According to HISS, the point defect V_In^{0} in a sheet of InCrS3 (20-atom supercell) (remark: doubtful) has an ionisation energy of 7.44 eV.

According to rev-vdW-DF2, the point defect Bi_i^{0} in Mg2RhBiO6 in R3, No. 146 (40-atom supercell) has a calculated widest band gap in the vicinity of the Fermi level of 0.804 eV and a calculated HOMO-LUMO energy gap ΔE_HL of 0.000 eV.

According to r2SCAN+rVV10, a neutral S vacancy in ZrSHCl in R3m (28-atom cell) has a calculated widest band gap in the vicinity of the Fermi level of 1.444 eV and a calculated HOMO-LUMO energy gap ΔE_HL of 0.679 eV.

According to LDA, the point defect As_Ge in Cu2Sb-type MnAlGe in P4/nmm, No. 129 (substitution level 1/8) (remark: doubtful: it includes the strain energy of another functional's geometry) has a ΔE_sub of -0.13 eV.

At the r2SCAN+rVV10 level, a (11-20) slab of CoOsF6 in R-3, No. 148 (film thickness 10.4 Å) shows an ionisation energy of 6.61 eV.

At the LDA level, a (110) slab of WCr in Pm-3m, No. 221 (film thickness 8.5 Å) shows an electronic DOS in a window of about ±0.2 eV centered on the Fermi energy of 1.060 states/eV per atom.

At the PBEsol level, the point defect As_Au in delta-AuSn (substitution level 1/16) shows an electronic DOS in a window of about ±0.4 eV centered on the Fermi energy of 0.377 states/eV per atom.

According to r2SCANh, the point defect I_Se (site 1 of 3) in BaYBSe4 in P21/m, No. 11 (substitution level 1/16) has a calculated widest band gap in the vicinity of the Fermi level of 1.341 eV, a calculated HOMO-LUMO energy gap ΔE_HL of 1.341 eV, a total magnetic moment per cell of 1 μ_B and a maximum atom-resolved spin moment of 0.275 μ_B.

At the MS2 level, RaBr4 in P-1 (remark: doubtful: it includes the strain energy of another functional's geometry) shows a formation energy per atom of -1.47 eV/atom.

According to r2SCAN, Pt substituting for Ag (site 2 of 4) in Ag7Cu2 in P-3m1 (1 in 28) has a ΔE_sub of -0.47 eV.

At the PBEsol level, a (100) slab of ZrInAl2 in I-4m2, No. 119 (film thickness 6.0 Å) (remark: doubtful) shows an electronic DOS in a window of about ±0.2 eV centered on the Fermi energy of 0.724 states/eV per atom.

At the HSE06 level, ZrPbO4 in I41md, No. 109 shows a calculated E_g (direct) of 2.408 eV.

According to r2SCAN, a (110) slab of AgCu5Zn4 in P4/mmm, No. 123 (film thickness 6.2 Å) (remark: doubtful: the cells may differ in a second way, such as a distortion that only some of them made, so their differences needn't come from the stated change) has a γ_surf of 1.26 J/m^2.

At the PET-OMat-S+D3(BJ) (machine-learned potential) level, In3Ga2Al3P8 in Pm, No. 6 shows a formation energy per atom of -0.36 eV/atom.

At the HISS+SOC level, a (001) slab of Lu2Te3 in Fddd, No. 70 (film thickness 6.3 Å) shows a CBM depth below vacuum of 3.33 eV.

According to HSE06, a (110) slab of YSc8 in I4/mmm, No. 139 (film thickness 6.9 Å) (remark: doubtful: it includes the strain energy of another functional's geometry) has a γ_surf of 1.20 J/m^2.

At the LDA level, the point defect Bi_Sb in Ba2Mg4Sn3Sb in P-4m2, No. 115 (substitution level 1/4) (remark: doubtful: it includes the strain energy of another functional's geometry) shows a ΔE_sub of 0.21 eV.

At the GW (G₀W₀@r2SCAN) level, RbLiCrO4 in P63 shows a calculated widest band gap in the vicinity of the Fermi level of 6.104 eV and a calculated HOMO-LUMO energy gap ΔE_HL of 6.104 eV.

At the HSEsol level, a (100) slab of Zr2PtSi2Ge in Pmn21, No. 31 (film thickness 6.0 Å) shows an electronic DOS in a window of about ±0.2 eV centered on the Fermi energy of 0.397 states/eV per atom.

At the PET-OMat-S (machine-learned potential) level, Ni4Au in C2/m, No. 12 shows an average volume per atom of 12.2 Å3/atom.

At the rVV10 level, the point defect Pb_Tl in KTlI2 in R-3m, No. 166 (substitution level 1/7) (remark: doubtful: the moment doesn't fit the electron count, so bands are partly filled on this k-mesh) shows a calculated widest band gap in the vicinity of the Fermi level of 2.325 eV and a calculated HOMO-LUMO energy gap ΔE_HL of 0.000 eV.

According to r2SCAN, the point defect Ca_Y in YInAlN3 in P21, No. 4 (substitution level 1/6) has a lattice parameter a of 6.056 Å, a b-axis length of 5.341 Å, a lattice parameter c of 6.081 Å, a mean dopant-site bond length (CN = 4) of 2.387 Å and a relative change in mean atomic volume of 0.163 %.

At the r2SCAN+SOC level, the (10-10) surface of HfPtAl in P-62m (18.4 Å film) shows a γ_surf of 2.28 J/m^2.

At the rVV10 level, the point defect Nb_Hf (site 2 of 3) in Hf3ZrTaS10 in P3m1, No. 156 (substitution level 1/9) shows an electronic DOS in a window of about ±0.4 eV centered on the Fermi energy of 0.308 states/eV per atom.